DFT results

According to r2SCAN+U, MnGeO$_4$ [Pmn2$_1$] has a modulus of rigidity of 138 GPa and a modulus of elasticity of 350 GPa. At the r²SCAN level, cubic Re2Ti2SrBa3O12 [Pn-3m] shows a modulus of rigidity of 109 GPa and a modulus of elasticity of 273 GPa. According to r2SCAN+U, CuFeRh2O5 [R3m] has a modulus of rigidity of 57 GPa and a modulus of elasticity of 156 GPa. At the r²SCAN level, Ti4Cd3B6 [P-6m2] shows a modulus of rigidity of 107.3 GPa and a modulus of elasticity of 260 GPa. At the r²SCAN level, LiPt$_2$Al [P2$_1$] shows a modulus of rigidity of 50 GPa and a modulus of elasticity of 135 GPa. According to r²SCAN, Co$_9$Pd [Amm2] has a modulus of rigidity of 58 GPa and a modulus of elasticity of 159 GPa. According to r2SCAN+U, Cs$_2$NiFeO$_4$ [P$\bar{1}$] has a modulus of rigidity of 25 GPa and a modulus of elasticity of 65 GPa. At the r²SCAN level, Cu$_2$ZnCr$_8$TiS$_{16}$ [P$\bar{4}$m2] shows a modulus of rigidity of 43 GPa and a modulus of elasticity of 111 GPa.